Calculated properties

1. LiHg3 [P63/mmc], under +1.2% of biaxial strain in the (0001) plane: PBEsol electronic density of states near the Fermi level (within about 0.4 eV) 0.290 states/eV per atom
2. SnBa2 [Pnma]: PBE average volume per atom 44.8 A^3/atom
3. Al2AsBi [R3m]: MACE-MPA-0 (machine-learned potential) formation enthalpy -0.13 eV per atom
4. Sn2Cr, slab model of the (0001) surface, approximately 7 Å thick: PBE magnetic moment 1.13 μB/atom